Calculated properties

- monoclinic CrP2 (chromium diphosphide) (space group C2/m), v_P^{0} defect, P-rich chemical potentials, position 4i, (x, y, z) = (0.4, 0, 0.1): DFT-r2SCAN E_f (unrelaxed) 1.91 eV
- orthorhombic Na2Se3 (disodium triselenide) (space group Pnma), v_Se defect, growth environment most conducive to this defect, lattice site 4c (0.25, 0.25, 0.84): r²SCAN with HSE06 band edges (remark: further charges may be stable) formation energy at the VBM for charge state 0 0.69 eV
- LaSbS2Br2 (space group P21/c), Sb on La's site, site 4e at 0.38 0.62 0.26: r²SCAN+rVV10 with HSE06 band edges (remark: further charges may be stable) emission linewidth at 300 K for hole capture by the -1 charge state 0.47 eV
- tetragonal CdSe5Zn4 (space group I-4m2), v_Zn defect, crystallographic site 4e, x/a = 0, y/b = 0, z/c = 0.39: r²SCAN with HSE06 band edges (remark: further charges may be stable) 0–0 transition energy for electron capture starting from charge state -1 1.18 eV, reorganisation energy λ for electron capture by a centre of charge -1 0.42 eV, mean phonon energy ħω for electron capture at q = -1 18 meV, lower bound to the Huang-Rhys S factor for electron capture at a centre in charge state -1 23.3, classical ΔEb for nonradiative electron capture at charge -1 0.35 eV, luminescence band maximum for radiative capture of an electron by the defect with charge -1 0.76 eV
- pseudobrookite-type ferrous dititanate, (100) facet, a half layer of FeTi2O5 termination above FeTi2O5, from the bulk band edges: r²SCAN+U IP 5.1 eV
- rhombohedral As4CdGa4S (space group R3m), Fe_Ga defect, site at 0 0 0.6, multiplicity 3, Wyckoff letter a: r²SCAN with HSE06 band edges ε(0/−1) − Ev 0.52 eV, Ec − ε(0/−1) 0.72 eV
- monoclinic CuFeLaMgO6 (space group Pc), (010) facet, O termination above O and La: DFT-r2SCAN displacement of surface oxygen atoms away from the middle of the slab -0.27 Å
- HfAs2O7 (space group P21/c), interstitial As: DFT-HSE06 (remark: further charges may be stable) ε(+3/+2) − Ev 2.24 eV, Ec − ε(+3/+2) 4.00 eV, ε(+2/+1) − Ev 3.34 eV, Ec − ε(+2/+1) 2.91 eV, ε(+1/−1) − Ev 3.92 eV, Ec − ε(+1/−1) 2.33 eV
- orthorhombic P4Sr3 (space group Fdd2), Si_P defect, 16b position, fractional coordinates 0.08, 0.5, 1.0: r²SCAN+rVV10 with HSE06 band edges ZPL position for hole capture by a center of charge -1 0.86 eV, dFC (hole capture, initial charge state -1) 0.26 eV, ⟨ħω⟩ (h⁺ capture, initial q = -1) 30 meV, S (Huang–Rhys, lower bound) for h⁺ capture at q = -1 8.6, classical hole capture barrier (q = -1) 0.35 eV, PL peak position for radiative hole capture by the -1 charge state 0.61 eV
- orthorhombic Ga2MnO8Te (space group Cmmm), (010) facet, 2 O termination above MnGa2TeO4: r²SCAN+U surface energy γ 0.5 J m⁻²
- half-Heusler PtSbSc (space group F-43m), (311) facet, a half layer of Sc termination above Sb, from the bulk band edges: DFT-HSE06 IP 3.5 eV
- ZnTe (zinc telluride), (Al_Zn + Cl_Te) complex: DFT-HSE06 (remark: Al_Zn–Cl_Te can rearrange into a lower defect) pairing energy (> 0 is attractive) for (Al_Zn-Cl_Te)^{+2} formed from Al_Zn^{+1} + Cl_Te^{+1} -0.23 eV
- tetragonal Mg2P4SiSn (space group I-4), v_Sn defect: r²SCAN with HSE06 band edges (remark: further charges may be stable) emission FWHM at 300 K for electron capture in charge state +1 0.43 eV
- tetragonal strontium titanium oxide (space group I4/mcm), interstitial Ni (Ni_i) diffusion, +2 charge state: DFT-r2SCAN (remark: At the highest saddle the closed shell isn't the lowest electronic state; If the spin changes on the way, to 2 unpaired electrons, the barrier in r2SCAN could be as low as 1.77 eV; If the spin changes on the way, to 2 unpaired electrons, the barrier in HSE06 could be as low as 1.78 eV) energy barrier for three-dimensional migration 2.73 eV
- B19 MoRh (space group Pmma), neutral Rh vacancy, Rh-rich: DFT-r2SCAN energy of formation 3.3 eV
- monoclinic InGaZnO4 (indium gallium zinc oxide) (space group P2/m), (F_O + N_O) complex, compositionally ordered alloy: DFT-HSE06 metastable ε(+3/+2) − Ev 0.75 eV, metastable Ec − ε(+3/+2) 2.23 eV, metastable ε(+2/+1) − Ev 0.23 eV, metastable Ec − ε(+2/+1) 2.75 eV